Q: What does DFT (r2SCAN) give for the (010) surface of Ba3HfTa4O15 [Pc]?
A: The surface formation energy is 1.27 J m⁻².

Task: estimate the r2SCAN+rVV10 result for the Cd4ZnSe5(110) surface [No. 36].
Answer: surface formation energy 0.45 J m⁻²

Task: estimate the r2SCAN+rVV10 result for the CaGdHg2(211) surface [No. 225].
Answer: surface formation energy 1.08 J m⁻²

Task: estimate the DFT (r2SCAN) result for the BaZn(CO3)F2(0001) surface [No. 176].
Answer: surface formation energy 0.51 J m⁻²

Task: estimate the r2SCAN+rVV10 result for the NaCuS2(101) surface [No. 14].
Answer: surface formation energy 0.52 J m⁻²

Task: estimate the r2SCAN+rVV10 result for the YSb3Se6(100) surface [No. 11].
Answer: surface formation energy 0.26 J m⁻²

Q: What does r2SCAN+rVV10 give for the chalcopyrite ZnSnP2(102) surface?
A: The surface formation energy is 1.01 J m⁻².

Task: estimate the r2SCAN+rVV10 result for the BaHgS2(101) surface [No. 26].
Answer: surface formation energy 0.63 J m⁻²